La₂TiO₅ [Cmcm] by HSE06+BSE (remark: doubtful) → binding energy of the lowest direct exciton 0.764 eV, energy of the lowest bright exciton 3.952 eV, refractive index at 589 nm with excitons 2.175
K₂SnTaO₆ [Fm3̄m] by MS2 → formation energy -2.2 eV/atom